When the ZrTiPdIn(110) surface (P4mm) (thickness t = 8.5 Å) is calculated with HSEsol, the density of states within about 0.2 eV of the Fermi energy is 0.686 states/eV per atom.

When V5S4 (I4/m) is calculated with HISS, the density of states within about 0.2 eV of the Fermi energy is 0.340 states/eV per atom.

We ran hybrid DFT (HSE06) on the (100) surface of Fe2PdAl2B2 (Cmmm) (7.2 Å film) and found that its density of states within about 0.2 eV of the Fermi energy is 0.285 states/eV per atom, its spin polarization near the Fermi level is -11.27 % and its largest local spin magnetic moment μ_spin is 2.562 μB.

We ran hybrid DFT (HSE06) on a slab model of the (001) surface of LaSn (thickness of about 13 Å, with substitution of the outermost La by Ba) and found that its density of states within about 0.2 eV of the Fermi energy is 0.733 states/eV per atom.

When IrRh2Pt (P4/mmm) is calculated with TM, the density of states within about 0.2 eV of the Fermi energy is 1.085 states/eV per atom and the mean Fermi velocity ⟨v_F⟩ is 4.683 10⁵ m/s.

When a (11-20) film of NbPtCu (about 9 Å thick) is calculated with DFT (r2SCAN), the density of states within about 0.2 eV of the Fermi energy is 0.823 states/eV per atom.

We ran DFT (PBEsol) on the PtCoGe(11-20) surface (P3m1) (thickness t = 8.1 Å) and found that its density of states within about 0.2 eV of the Fermi energy is 0.971 states/eV per atom, its spin polarization near the Fermi level is -46.52 % and its largest local spin magnetic moment μ_spin is 1.584 μB.

When the (11-20) surface of In5As2Sb3 (R-3m) (8.2 Å film) is calculated with DFT (r2SCAN) (remark: doubtful), the density of states within about 0.2 eV of the Fermi energy is 0.389 states/eV per atom.

When the (110) surface of HfPd2In (P4/mmm) (4.7 Å film) is calculated with DFT (r2SCAN) (remark: doubtful), the density of states within about 0.2 eV of the Fermi energy is 0.753 states/eV per atom.

When the CoCu4Al5(010) surface (C2/m) (thickness t = 8.0 Å) is calculated with hybrid DFT (HSE06) (remark: doubtful), the density of states within about 0.2 eV of the Fermi energy is 0.341 states/eV per atom.

We ran hybrid DFT (HSE06) on the MgZr4Cu(101) surface (P4/mmm) (thickness t = 12.1 Å) and found that its density of states within about 0.2 eV of the Fermi energy is 0.651 states/eV per atom.

When the PdAu6In2(100) surface (C2/m) (thickness t = 8.9 Å) is calculated with DFT (PBEsol) (remark: doubtful), the density of states within about 0.2 eV of the Fermi energy is 0.301 states/eV per atom.